Computed values

Task: estimate the r2SCAN result for tetragonal Al6 Hf1 W1 [No. 123].
Answer: interband ε2 at 0.5 eV 13, interband ε2 at 0.75 eV 23, interband ε2 at 1 eV 19, interband ε2 at 1.25 eV 19, interband ε2 at 1.5 eV 23 and interband ε2 at 2 eV 24

Q: What does r²SCAN+rVV10 give for trigonal Br1 Ga1 Hg1 [No. 156]?
A: The interband ε2 at 3 eV is 17 and the interband ε2 at 5 eV is 6.1.

Task: estimate the r²SCAN+rVV10 result for AuSn3P [P21/m].
Answer: interband ε2 at 0.5 eV 58, interband ε2 at 0.75 eV 48, interband ε2 at 1 eV 45, interband ε2 at 1.25 eV 35, interband ε2 at 1.5 eV 28 and interband ε2 at 2 eV 23

Task: estimate the r2SCAN result for monoclinic Cu5 Ni6 Ta1 [No. 10].
Answer: interband ε2 at 0.5 eV 85, interband ε2 at 0.75 eV 68, interband ε2 at 1 eV 50, interband ε2 at 1.25 eV 43, interband ε2 at 1.5 eV 38 and interband ε2 at 2 eV 25